PBEsol gives the band of the Si-O stretch of OH bonded to Si (mixed with the motion of the slab's own bonds; bend of OH bonded to Si; one mode per cell) at the reacting site before the step O-HfCl3* + N2H4 → O-HfCl2(NHNH2)* + HCl (earlier: HfCl4 binds at O-H and loses Cl as HCl) on α-cristobalite SiO2(101) surface with 4.9 single silanol groups per nm² (slab model with a cell area of 1.6 nm²) an average length of the bonds undergoing the stretching vibration of 1.628 Å.
rev-vdW-DF2 gives the band of the C-C stretch of CH bonded to two C and Hf (2 modes per cell) at the reacting site after the step Si-H* + HfCp(NMe2)3 → Si-Hf(C5H5)(NMe2)2* + HNMe2 on Si(100)-(2×1), with one H on each dimer atom (1.2 nm² cell) (remark: the product may have lower forms) an average length of the bonds undergoing the stretching vibration of 1.421 Å.